| formula | system | method | remark | log₁₀ of the net reaction rate per surface site (s⁻¹) at 150 °C, side reactions ignored | log₁₀ of the net reaction rate per surface site (s⁻¹) at 250 °C, side reactions ignored | log₁₀ of the net reaction rate per surface site (s⁻¹) at 350 °C, side reactions ignored | log₁₀ of the net reaction rate per surface site (s⁻¹) at 450 °C, side reactions ignored |
|---|---|---|---|---|---|---|---|
| amorphous HfO2 with 6.7×10¹⁴ OH/cm² | reaction O-H* + InCp → O-In* + CpH (InCp = (cyclopentadienyl)indium), lateral cell area 1.19 nm², under 10 Pa of gas | transition-state theory on optB88-vdW//r2SCAN+rVV10 | r2SCAN+rVV10 missed its lab check on sticking probabilities; one patch of a glass that a learned potential made | 2.3 | 1.9 | 1.6 | 1.4 |
| methylated amorphous SiO2 (a model of SiOCH), with 2.8 Si-CH3 and 1.4 OH per nm², carrying the product of O-H* + Mo(PhEt)2 → O-Mo(PhEt)(PhEt·H)* | reaction Mo(PhEt)(PhEt·H)* + H2 → MoH(PhEt)* + PhEt·H2, lateral cell area 1.45 nm², under 10 Pa of gas | transition-state theory on ωB97M-V//r2SCAN+rVV10 | not checked against measurements; a lower path may exist; one patch of a glass that a learned potential made; the precursor's own reaction is doubtful; the slab may have a lower form | -11.5 | -8.8 | -7.0 | -5.7 |